{"formula": "GaN(10-10), with one NH2 on each top Ga and one H on each top N", "case": "etch step *Ga + *NH + HF(g) + H2O(g) → *Ga-F + *NH-H + H2O(g) (HF splitting its H-F bond over Ga and NH, with H2O as the proton's relay), 0.99 nm² cell", "xc": "r²SCAN+rVV10", "Ga-F distance at the transition state (a bond that the reaction forms) [Å]": 2.60, "O-H distance at the transition state (a bond that the reaction forms) [Å]": 1.01, "N-H distance at the transition state (a bond that the reaction forms) [Å]": 1.06, "fluorine–hydrogen separation in the transition state for the bond that breaks [Å]": 1.57, "oxygen–hydrogen separation in the transition state for the bond that breaks [Å]": 1.79}